Simulation summary

## OH-terminated amorphous HfO2 (6.7 OH nm⁻²), Cl atom (in Cl4Ta; bonded to Ta; one of 2 alike) of the adsorbed product of the step O-H* + TaCl5 → O-TaCl4* + HCl, surface coverage 0.84 nm⁻²
PBEsol ΔSCF on r2SCAN+rVV10 geometries results
remark: its lab check passed, but had no case like this; one small patch, and a learned potential made the glass; the product may have lower forms
Cl 2p3/2 binding energy (referenced to the vacuum level of the adsorbate-free surface, calibrated to one measured line): 203.44 eV